Simulation summary

the gas-phase reaction SiH3(NSi2H6) + NH3 → SiH3(NH2) + disilazane, NSi2H6: disilylamido by PBE0-D3(BJ) (remark: not checked against measurements) => reaction enthalpy ΔH$_{r}$ at T = 298 K 15.6 kJ mol⁻¹, reaction entropy ΔS$_{r}$ (298 K, 1 bar) 26 J/(mol K)
gas-phase reaction Ge2H6 + H2O → GeH3(OH) + GeH4 by r2SCAN-D4//PBE0-D3(BJ) (remark: not checked against measurements) => reaction enthalpy ΔH$_{r}$ at T = 298 K 12.2 kJ mol⁻¹
the gas-phase reaction Si(CH3)3(N(C(CH3)(NCH(CH3)2))(CH(CH3)2)) → Si(CH3)3(N(C(CH3)(NH))(CH(CH3)2)) + CH3CHCH2 by r2SCAN+rVV10//PBE0-D3(BJ) (remark: not checked against measurements; a species has a lower, rearranged form) => reaction enthalpy Δ$_{r}$H at T = 298 K 79.5 kJ mol⁻¹
gas-phase reaction Al(dmap)Cl2 → Al(CH3NCH2CH(CH3)O)Cl2 + CH3, dmap: 1-dimethylamino-2-propoxide by rev-vdW-DF2//PBE0-D3(BJ) (remark: not checked against measurements) => reaction enthalpy Δ$_{r}$H at T = 298 K 309.6 kJ mol⁻¹
gas-phase reaction Al(C2H5)2Br → Al(C2H5)Br + C2H5 by CCSD(T)//PBE0-D3(BJ) (remark: not checked against measurements) => reaction enthalpy Δ$_{r}$H at T = 298 K 320.2 kJ mol⁻¹
gas-phase reaction Si(OH)(OtBu)3 + NH3 → Si(NH2)(OH)(OtBu)2 + tBuOH by r2SCAN-D4//PBE0-D3(BJ) (remark: not checked against measurements) => reaction enthalpy ΔH$_{r}$ at T = 298 K 54.2 kJ mol⁻¹
gas-phase reaction AlH2Br → AlH2 + Br by r2SCAN-D4//PBE0-D3(BJ) (remark: not checked against measurements) => reaction enthalpy Δ$_{r}$H at T = 298 K 426.7 kJ mol⁻¹
vapor-phase conversion of NbF$_{5}$ to Nb(N(CH$_{3}$)$_{2}$)F$_{4}$ by protonolysis with HN(CH$_{3}$)$_{2}$ (byproduct HF) by r2SCAN-D4//ωB97X-D3(BJ) (remark: the same calculation in ωB97M-V missed its lab check on transition metals' reaction enthalpies) => enthalpy change of the reaction at 298 K 46.9 kJ mol⁻¹
protolytic elimination of HBr from SiBr$_{4}$ + HCl to form SiBr$_{3}$Cl in the gas phase by PW6B95-D3(BJ)//ωB97X-D3(BJ) => enthalpy change of the reaction at 298 K -4.9 kJ mol⁻¹
gas-phase reaction CH3C(CH2)NC(CH3)NCCH2 → CH3C(CH2)NCCH3 + CH2CN by r2SCAN-D4//PBE0-D3(BJ) (remark: not checked against measurements) => reaction enthalpy Δ$_{r}$H at T = 298 K 223.3 kJ mol⁻¹
gas-phase reaction Cu(hfac)(vtms) → Cu(vtms) + hfac, hfac: hexafluoroacetylacetonate, vtms: vinyltrimethylsilane, SiC5H12 by PBE0-D3(BJ) (remark: not checked against measurements) => reaction enthalpy Δ$_{r}$H at T = 298 K 487.8 kJ mol⁻¹, reaction entropy ΔS at T = 298 K and p = 1 bar 231 J/(mol K)
gas-phase reaction BH2OCH(CH2N(CH3)2)(CH3) → BH2OCH(CH2NCH3)(CH3) + CH3 by r2SCAN-D4//PBE0-D3(BJ) (remark: not checked against measurements) => reaction enthalpy Δ$_{r}$H at T = 298 K 245.5 kJ mol⁻¹
gas-phase reaction CH3CHO → CH3CO + H by r2SCAN-D4//PBE0-D3(BJ) (remark: not checked against measurements) => reaction enthalpy Δ$_{r}$H at T = 298 K 357.0 kJ mol⁻¹
exchange reaction TiI4(g) + Al(N(CH3)2)3(g) → Ti(N(CH3)2)I3(g) + Al(N(CH3)2)2I(g) by r2SCAN-D4//ωB97X-D3(BJ) (remark: not checked against measurements) => enthalpy change of the reaction at 298 K -44.1 kJ mol⁻¹
gas-phase reaction HfCpCl3 + Si(NH2)(OSiH3)3 → Hf(NH2)CpCl2 + SiCl(OSiH3)3, second reactant: a molecular model of an amino group on oxide; surface modeled: silicon oxynitride by PBE0-D3(BJ)//ωB97X-D3(BJ) (remark: not checked against measurements) => enthalpy change of the reaction at 298 K 55.2 kJ mol⁻¹
gas-phase reaction Al(C2H5)2(dmap) → AlH(C2H5)(dmap) + C2H4, dmap: 1-dimethylamino-2-propoxide by RPBE//PBE0-D3(BJ) (remark: the same calculation in ωB97M-V missed its lab check) => reaction enthalpy Δ$_{r}$H at T = 298 K 86.6 kJ mol⁻¹
gas-phase ligand exchange IrCp(CO)2 + Al(CH3)3 → Ir(CH3)(CO)2 + Al(CH3)2Cp by PBE0-D3(BJ)//ωB97X-D3(BJ) (remark: not checked against measurements) => enthalpy change of the reaction at 298 K 162.1 kJ mol⁻¹
gas-phase reaction Si(nPr)(OMe)3 + NH3 → Si(nPr)(NH2)(OMe)2 + MeOH by PBE0-D3(BJ) (remark: not checked against measurements) => reaction enthalpy ΔH$_{r}$ at T = 298 K 44.1 kJ mol⁻¹, reaction entropy ΔS$_{r}$ (298 K, 1 bar) 20 J/(mol K)
gas-phase reaction SiF3(NHEt) → SiF3(NH2) + C2H4 by ωB97M(2)//PBE0-D3(BJ) (remark: not checked against measurements) => reaction enthalpy ΔH$_{r}$ at T = 298 K 67.7 kJ mol⁻¹
gas-phase oxidative addition Pt(acac)2 + H2O → PtH(acac)2(OH), acac: acetylacetonate by ωB97M-V//ωB97X-D3(BJ) (remark: this method missed its lab check on transition metals' reaction enthalpies; a species has a lower, rearranged form) => enthalpy change of the reaction at 298 K 108.5 kJ mol⁻¹, Gibbs free energy of reaction at 100 °C and 1 bar 158.9 kJ mol⁻¹, Gibbs free energy of reaction at 200 °C and 1 bar 172.7 kJ mol⁻¹, Gibbs free energy of reaction at 300 °C and 1 bar 186.3 kJ mol⁻¹, Gibbs free energy of reaction at 400 °C and 1 bar 199.8 kJ mol⁻¹
the gas-phase protolysis SiH2Cl2 + HCOOH → SiHCl2OCHO + H2 by ωB97M-V//ωB97X-D3(BJ) => enthalpy change of the reaction at 298 K -80.3 kJ mol⁻¹, Gibbs free energy of reaction at 100 °C and 1 bar -65.7 kJ mol⁻¹, Gibbs free energy of reaction at 200 °C and 1 bar -62.0 kJ mol⁻¹, Gibbs free energy of reaction at 300 °C and 1 bar -58.6 kJ mol⁻¹, Gibbs free energy of reaction at 400 °C and 1 bar -55.5 kJ mol⁻¹
vapor-phase conversion of HfF$_{4}$ and CH$_{3}$ into HfF$_{3}$ and CH$_{3}$F by an abstraction mechanism by PBE0-D3(BJ)//ωB97X-D3(BJ) (remark: the same calculation in ωB97M-V missed its lab check on transition metals' reaction enthalpies; strong spin-orbit coupling is left out) => enthalpy change of the reaction at 298 K 189.7 kJ mol⁻¹
gas-phase reaction As(OiPr)3 + H2O → As(OH)(OiPr)2 + iPrOH by r2SCAN-D4//PBE0-D3(BJ) (remark: not checked against measurements) => reaction enthalpy ΔH$_{r}$ at T = 298 K 3.2 kJ mol⁻¹
gas-phase reaction MoOBr → MoO + Br by rev-vdW-DF2//PBE0-D3(BJ) (remark: not checked against measurements) => reaction enthalpy Δ$_{r}$H at T = 298 K 408.7 kJ mol⁻¹
the gas-phase reaction AlMe2(NHiPr) → AlMe2(NH2) + propene by r2SCAN-D4//PBE0-D3(BJ) (remark: not checked against measurements) => reaction enthalpy ΔH$_{r}$ at T = 298 K 64.6 kJ mol⁻¹
oxidative addition RuCl4(g) + NH3(g) → RuH(NH2)Cl4(g) by PW6B95-D3(BJ)//ωB97X-D3(BJ) (remark: the same calculation in ωB97M-V missed its lab check on transition metals' reaction enthalpies; a ground state's spin is unsure; spin-contaminated; a species has a lower, rearranged form; a species is a high-lying triplet, not what would really form) => enthalpy change of the reaction at 298 K 164.8 kJ mol⁻¹
gas-phase reaction Nb(CH3)3Cl2 → Nb(CH3)3Cl + Cl by optB88-vdW//PBE0-D3(BJ) (remark: not checked against measurements) => reaction enthalpy Δ$_{r}$H at T = 298 K 392.6 kJ mol⁻¹
gas-phase reaction SiMe3(NHSiMe3) + NH3 → SiMe2(NH2)(NHSiMe3) + CH4 by ωB97M-V//PBE0-D3(BJ) => reaction enthalpy ΔH$_{r}$ at T = 298 K -66.4 kJ mol⁻¹, ΔG$_{r}$ at 298 K and 1 bar -64 kJ mol⁻¹, ΔG$_{r}$ at 500 K and 1 bar -63 kJ mol⁻¹, ΔG$_{r}$ at 700 K and 1 bar -61 kJ mol⁻¹
the gas-phase ligand exchange BCl3 + SiH(CH3)3 → BHCl2 + SiCl(CH3)3 by ωB97M-V//ωB97X-D3(BJ) (remark: not checked against measurements) => enthalpy change of the reaction at 298 K -42.3 kJ mol⁻¹, Gibbs free energy of reaction at 100 °C and 1 bar -45.8 kJ mol⁻¹, Gibbs free energy of reaction at 200 °C and 1 bar -46.7 kJ mol⁻¹, Gibbs free energy of reaction at 300 °C and 1 bar -47.6 kJ mol⁻¹, Gibbs free energy of reaction at 400 °C and 1 bar -48.4 kJ mol⁻¹
protolytic elimination of HCl from SiCl$_{4}$ + H$_{2}$O to form SiCl$_{3}$OH in the gas phase by PBE0-D3(BJ)//ωB97X-D3(BJ) => enthalpy change of the reaction at 298 K -15.9 kJ mol⁻¹
gas-phase reaction Al(iPr-amd)(CH3)2 → Al(CH3CH(CH3)NC(CH2)NCH(CH3)CH3)(CH3) + CH4, iPr-amd: N,N'-diisopropylacetamidinate by RPBE//PBE0-D3(BJ) (remark: not checked against measurements) => reaction enthalpy Δ$_{r}$H at T = 298 K 114.0 kJ mol⁻¹
the gas-phase protolysis IrCp(CO)2 + HCOOH → Ir(HCOO)(CO)2 + CpH by PBE0-D3(BJ)//ωB97X-D3(BJ) (remark: the same calculation in ωB97M-V missed its lab check on transition metals' reaction enthalpies) => enthalpy change of the reaction at 298 K 71.3 kJ mol⁻¹